Computed values

single Co adatom on diamond(111) passivated by one H per top-layer C atom by PBEsol (remark: the same calculation in r2SCAN+rVV10 missed its lab check on metal adatoms; it has partly or wholly broken a bond of the surface) -> ΔE_ads from the free atom (negative = exothermic) -1.077 eV
gas-phase SiH2Cl2 activation by IrCl(CO)3 through oxidative addition to yield IrH(SiHCl2)Cl(CO)3 by PBE0-D3(BJ)//ωB97X-D3(BJ) (remark: the same calculation in ωB97M-V missed its lab check on transition metals' reaction enthalpies) -> ΔH of reaction at 298 K -74.3 kJ mol⁻¹
amorphous InGaZnO4 surface with 6.9 OH groups per nm², band of the skeletal bend at Al bonded to four O (the lower in wavenumber of 2 such; 4 modes per cell) at the reacting site after the step O-AlMe(OiPr)* + H2O → O-Al(OH)(OiPr)* + CH4 (earlier: AlMe2(OiPr) monomer binds at O-H and loses Me as CH4), cell area 1.2 nm² by PBEsol (remark: not checked against measurements; one small patch, and a learned potential made the glass; the product may have lower forms) -> surface-normal component of the infrared intensity per cell 24 km/mol
subsurface N_i below the stepped Rh(211) surface, 1.4 N atoms/nm², lowest-energy site within 2.15 Å below the surface by r2SCAN+rVV10 on rescaled rev-vdW-DF2 geometries (remark: the same calculation in rev-vdW-DF2 missed its lab check on pure metals; the slab may have a lower magnetic state) -> absorption energy of N relative to NH3(g) − 3/2 H2(g) (negative = exothermic) 1.49 eV, relative energy (on-surface nitrogen taken as zero) 1.36 eV
gaseous SbMe2(OiPr), name: isopropoxodimethylantimony by binary-encounter-Bethe (BEB) theory on Hartree-Fock orbitals with an ωB97M-V threshold (remark: not checked against measurements) -> total EI cross section (10 eV) 0.374 Å², total EI cross section (12 eV) 1.01 Å², total EI cross section (15 eV) 2.61 Å², total EI cross section (20 eV) 6.93 Å², total EI cross section (30 eV) 13.3 Å², total EI cross section (50 eV) 18.5 Å²
amorphous In-Ga-Zn oxide (In:Ga:Zn = 5:1:6), Zn atom (bonded to 4 O at 1.96 to 2.12 Å), defect-free, quenched sample 6 by r2SCAN with semicore states (remark: such values missed their lab check; a learned potential made the glass) -> ⁶⁷Zn quadrupolar coupling constant C_Q 17.5 MHz
hydroxylated (-111) surface of monoclinic HfO2 with 2.3 terminal and 2.3 bridging OH groups per nm², N atom (bonded to 2 C and Sn; N-C 1.44 to 1.45 Å, N-Sn 2.07 Å) of intact adsorbed Sn(NMe2)4, surface concentration Γ = 0.76 nm⁻² by r2SCAN ΔSCF on r2SCAN+rVV10 geometries (remark: its lab check passed, but had no case like this; at best metastable, as a reacted form is lower) -> E_B(N 1s) (adsorbate-free surface E_vac = 0, calibrated to one experimental line) 402.80 eV
TaP in I41md, free-standing 0.57 nm thick (001) film, 4 atomic layers, unlike faces with the top one Ta-terminated, with 9 H atoms/nm² adsorbed in an ordered layer on the top face, 300 K, current along the more conductive in-plane <100> axis by PBEsol on rescaled r2SCAN geometries (remark: not checked against measurements; the relaxation wasn't fully converged; functionals differ widely on its moments) -> G_ball/W (ΔE_F = -0.2 eV) 4.91 G₀/nm, G_ball/W (ΔE_F = -0.1 eV) 5.15 G₀/nm, G_ball/W (ΔE_F = +0.1 eV) 4.05 G₀/nm, G_ball/W (ΔE_F = +0.2 eV) 3.13 G₀/nm
TaN(001)–amorphous Al2O3–TaN(001) junction, Al atom (bonded to 5 O at 1.82 to 2.05 Å; 3.1 Å into the amorphous Al2O3 from the electrode's outer plane) in a stack by LAK ΔSCF on r2SCAN geometries (remark: atoms' shifts narrowly missed their lab check; one small model of the interface; the stack has a lower, rebuilt form; the oxide's binding energies are probably too high) -> Al 2p core-electron binding energy (CEBE) from the Fermi level, with one-line calibration to experiment 76.68 eV
aqueous-phase [Cr(C6H4O2)(OH)(H2O)3], octahedral, quartet, ligand bound by 2 phenolic O; ligand, in any protonation state: catecholate by B3LYP-D4/C-PCM with no outer waters -> max. harmonic vib. freq. 3814 1/cm
solution-phase reaction H2O + SiF3(CH2OH) → CH3OH + SiF3(OH) (solvent: water), 1 M undissociated species in pure water, implicit solvent only by r2SCAN-D4/SMD//B3LYP-D4 (remark: checked against only a few measurements) -> reaction free energy at 25 °C -115.3 kJ mol⁻¹
gallium zinc oxide (amorphous, 5 Ga per 1 Zn), Zn atom (bonded to 4 O; 2.62 Å from the defect) at interstitial H (charge -1; as a hydroxyl; nearest metals Ga at 2.5 Å, Zn at 2.6 Å, Ga at 2.7 Å, Zn at 2.8 Å and Ga at 3.0 Å) by r2SCAN (remark: such values missed their lab check; a learned potential made the glass; metals trap two of the electrons) -> ⁶⁷Zn quadrupolar coupling constant C_Q -14.8 MHz, quadrupolar asymmetry parameter η_Q 0.14
amorphous In-Ga-Zn oxide (In:Ga:Zn = 2:3:1), O atom (bonded to 1 In, 1 Ga and 1 Zn; 3.70 Å from the defect) at interstitial H (charge -1; as a hydroxyl; nearest metals Ga at 2.3 Å, Zn at 2.5 Å, Zn at 2.8 Å, Ga at 2.9 Å and In at 2.9 Å) by HSE06 on r2SCAN geometries (remark: such values missed their lab check; a learned potential made the glass; it may ionize in a larger cell; metals trap two of the electrons, and in HSE06 such forms are almost never as stable as charge +1) -> ¹⁷O quadrupole coupling C_Q (eQV_zz/h) 4.64 MHz
dissociation of adsorbed Si2H6 into 2 adsorbed SiH3 on Mo(321) at a Br precoverage of 6.3 nm⁻², surface cell area 1.11 nm² by harmonic transition-state theory on rev-vdW-DF2 (remark: this method missed its lab check on clean surfaces' barriers; the layer rearranges into a higher form than its reference, and a lower one may exist; the barrier may be far too high, as the path may not begin at the reactant's lowest pose; only an estimate, as no saddle converged) -> 300 °C reverse rate constant per site at unit coverages, log10(k/s⁻¹) -12.5
gaseous IrCp(SMe2), name: (cyclopentadienyl)(dimethyl sulfide)iridium by G0W0@ωB97X-D3(BJ)//ωB97X-D3(BJ) (remark: not checked against measurements; a ground state's spin is unsure) -> ionization energy of occupied level 7, counted from the highest, degenerate levels grouped 10.5 eV, ionization energy of occupied level 8, counted from the highest, degenerate levels grouped 12.4 eV, ionization energy of occupied level 9, counted from the highest, degenerate levels grouped 12.9 eV, ionization energy of occupied level 10, counted from the highest, degenerate levels grouped 12.9 eV, ionization energy of occupied level 11, counted from the highest, degenerate levels grouped 13.6 eV, ionization energy of occupied level 12, counted from the highest, degenerate levels grouped 13.9 eV
gaseous Ru(Me-amd)2, name: bis(N,N'-dimethylacetamidinato)ruthenium by G0W0@ωB97X-D3(BJ)//ωB97X-D3(BJ) (remark: not checked against measurements) -> ionization energy of occupied level 25, counted from the highest, degenerate levels grouped 16.0 eV, ionization energy of occupied level 26, counted from the highest, degenerate levels grouped 16.1 eV, ionization energy of occupied level 27, counted from the highest, degenerate levels grouped 17.0 eV, ionization energy of occupied level 28, counted from the highest, degenerate levels grouped 20.9 eV, ionization energy of occupied level 29, counted from the highest, degenerate levels grouped 22.7 eV, ionization energy of occupied level 30, counted from the highest, degenerate levels grouped 23.6 eV